First-principles data

r²SCAN+D3(BJ) gives CHCl₃ (space group P6₃) (at 8 GPa) (remark: doubtful) a hole mass (harmonic mean over directions) of 2.510 m_e.

Measurements on Cr1 Se1 (phase not stated) find an ordered moment of 2.9 μB (for Cr, in the basal plane, only the component perpendicular to c; non-collinear umbrella structure, total moment is larger, neutron diffraction). AM05+SOC gives Cr1 Se1 (space group I4̄m2) a density of states within about 0.4 eV of the Fermi level of 0.446 states/eV per atom, a largest spin moment on one atom of 3.405 μB and a largest orbital moment on one atom, in size of 0.006 μB.

optPBE-vdW predicts that Na2 Pt1 S2 (space group Immm) (remark: doubtful) has a mean electron mass of 0.42 electron masses.

MACE-MPA-0 (machine-learned potential) predicts that Nb5CrMn6 (space group Immm) has a lowest optical phonon at the zone centre (negative if imaginary) of 102.9 cm⁻¹.